crystal	symmetry	case	functional	result
monoclinic HfO2	P2_1/c	nearest-neighbor V_O–Sc_Hf pair, charge +2, spin 1/2, on the O site with 3 Hf at a mean 2.08 Å, about C1 symmetry, nucleus: O with 3 Hf at 2.04 to 2.19 Å, 2.56 Å from the atom with the most spin	HSE	isotropic ¹⁷O hyperfine coupling a -19.7 MHz; axial ¹⁷O hyperfine coupling b (A∥ = a + 2b) -16.9 MHz; quadrupole coupling eQVzz/h of ¹⁷O -1.98 MHz; field-gradient asymmetry η 0.83; net spin on the atom (in its Voronoi cell) 0.098 electrons; net s spin on the atom (in its PAW sphere) 0.003 electrons
baddeleyite (O2Zr)	-	Ag_Zr, charge -2, spin 1/2, about C1 symmetry, nucleus: O with 3 Zr at 2.09 to 2.22 Å and 1 Ag at 2.12 Å, 2.12 Å from the atom with the most spin	PBEsol on HSE06 geometries	isotropic ¹⁷O hyperfine coupling a -34.9 MHz; axial ¹⁷O hyperfine coupling b (A∥ = a + 2b) -14.2 MHz; quadrupole coupling eQVzz/h of ¹⁷O -1.95 MHz; net spin on the atom (in its Voronoi cell) 0.089 electrons
sapphire (Al2O3)	-	nearest-neighbor Y_Al–Mg_Al pair, charge +2, spin 3/2, about C1 symmetry, nucleus: O with 3 Al at 1.90 to 1.95 Å, 1 O at 2.18 Å and 1 Mg at 2.41 Å, 2.79 Å from the atom with the most spin	PBEsol on HSE06 geometries	isotropic ¹⁷O hyperfine coupling a -11.3 MHz; axial ¹⁷O hyperfine coupling b (A∥ = a + 2b) -25.8 MHz; quadrupole coupling eQVzz/h of ¹⁷O -6.83 MHz; net spin on the atom (in its Voronoi cell) 0.501 electrons